Formula	Symmetry	Case	Theory	Theoretical band gap Eg [eV]
tetragonal MoRu3Cu2	P4/mmm	lattice parameters set to MoPt3Cu2 values	HSE06	0.0
orthorhombic BaCaCdAs2	Cmc21	-	M11	5.6
orthorhombic MgRh3B	Amm2	-	HSE06	0.0
WAuSe4	P2/m	on the lattice of CrAuSe4	HSE03	0.0